Simulation summary

With r2SCAN+rVV10, we obtain for the etch step (*O)Si(CH3)3 + HF(g) → *OH + SiF(CH3)3(g) (HF breaking the last Si-O back bond) on hydroxylated α-cristobalite SiO2(101) (4.9 OH/nm², single silanols) (1.63 nm² surface cell) a length of the newly formed O–H bond in the product of 0.97 Å.